First-principles data

compound  symmetry  case  theory  remark  defect formation energy [eV]
ordered Sn0.2Si0.1Ge0.7  No. 8  neutral Vac_Sn (next to 4 Ge), 30-atom host supercell, chemical potentials taken from the elemental phases  DFT-PBEsol  -  2.28
ordered In0.5Ga0.5N  No. 26  neutral Vac_In, 32-atom host supercell, chemical potentials taken from the elemental phases  SevenNet-0+D3(BJ) (machine-learned potential)  -  6.16
Ag2GaInSe4  No. 82  neutral Vac_Se, 32-atom host supercell, chemical potentials taken from the elemental phases  PBE+D3  doubtful: it includes the strain energy of another functional's geometry  2.13
MoSe2TaTe2  No. 187  neutral Te_i, 24-atom host supercell, chemical potentials taken from the elemental phases  rev-vdW-DF2  doubtful: the cells may differ in a second way, such as a distortion that only some of them made, so their differences needn't come from the stated change  2.96
ordered GeS0.2Te0.8  No. 8  neutral Vac_Te (site 3 of 4), 30-atom host supercell, chemical potentials taken from the elemental phases  PET-OMAD-S (machine-learned potential)  -  2.21
HfGe2N4  R3m  neutral Hf vacancy (4-fold site), 28-atom cell, from the pure elements  DFT-PBE  doubtful: it includes the strain energy of another functional's geometry  11.24
alpha-Bi2O5Se  -  neutral Vac_Bi (site 2 of 3), 32-atom host supercell, chemical potentials taken from the elemental phases  PBEsol+D3  doubtful: it includes the strain energy of another functional's geometry  6.05
GaIn2Te3  No. 164  neutral H_i, 24-atom host supercell, chemical potentials taken from the elemental phases  DFT (r2SCAN)  -  0.61